r2SCAN+rVV10 predicts that botallackite (Cu2(OH)3Cl) has a bulk modulus K of 50 GPa.
r²SCAN gives orthorhombic Hf1 N5 Sr1 Y3 [Immm] a net magnetization of 0.00 Bohr magnetons per atom.